Calculated properties

free-standing (110) slab of polar orthorhombic (Pca21) HfO<sub>2</sub> with 8 cation layers, top and bottom surfaces each with 3 adsorbed HCl per 36 Å² cell, polar direction c by r2SCAN+rVV10 (remark: not checked against measurements; some molecules are loosely bound and turn easily; sensitive to the arrangement of H) => expansion (+) or contraction (−) of the 1–2 cation layer spacing relative to bulk (numbering starts at the face with the higher vacuum level) 6.7 %, expansion (+) or contraction (−) of the 2–3 cation layer spacing relative to bulk (numbering starts at the face with the higher vacuum level) -2.9 %, expansion (+) or contraction (−) of the 3–4 cation layer spacing relative to bulk (numbering starts at the face with the higher vacuum level) 3.0 %, expansion (+) or contraction (−) of the 4–5 cation layer spacing relative to bulk (numbering starts at the face with the higher vacuum level) -1.2 %, expansion (+) or contraction (−) of the 5–6 cation layer spacing relative to bulk (numbering starts at the face with the higher vacuum level) 2.0 %, expansion (+) or contraction (−) of the 6–7 cation layer spacing relative to bulk (numbering starts at the face with the higher vacuum level) -1.6 %
free-standing ZrO<sub>2</sub> slab (parent phase: tetragonal P42/nmc, orientation: (001), cation layers: 6), planes indexed using lattice constants 3.6, 3.6, 5.2 Å, after adsorption of 2 HF on each face of the 26 Å² cell by r2SCAN+rVV10 (remark: not checked against measurements; it may have no barrier to the lower form; only metastable) => interlayer relaxation between cation layers 1 and 2 relative to the bulk (numbered from the surface, averaged over both faces) 7.1 %, interlayer relaxation between cation layers 2 and 3 relative to the bulk (numbered from the surface, averaged over both faces) -1.2 %, interlayer relaxation between cation layers 3 and 4 relative to the bulk (numbered from the surface, averaged over both faces) -0.8 %
free-standing (101) slab of polar orthorhombic (Pca21) Hf<sub>0.5</sub>Zr<sub>0.5</sub>O<sub>2</sub> with 8 cation layers, P<sub>s</sub> along c, interleaved Hf and Zr atomic layers, each surface carrying 3 H<sub>2</sub>O and the positive one donating 1 H⁺ to the negative one, counts per 37 Å² cell by r2SCAN+rVV10 (remark: not checked against measurements) => bulk-referenced out-of-plane strain between cation planes 1 and 2 (labeled from the face with positive bound polarization charge) -9.7 %, bulk-referenced out-of-plane strain between cation planes 2 and 3 (labeled from the face with positive bound polarization charge) 4.9 %, bulk-referenced out-of-plane strain between cation planes 3 and 4 (labeled from the face with positive bound polarization charge) -2.1 %, bulk-referenced out-of-plane strain between cation planes 4 and 5 (labeled from the face with positive bound polarization charge) 0.5 %, bulk-referenced out-of-plane strain between cation planes 5 and 6 (labeled from the face with positive bound polarization charge) -0.8 %, bulk-referenced out-of-plane strain between cation planes 6 and 7 (labeled from the face with positive bound polarization charge) 1.2 %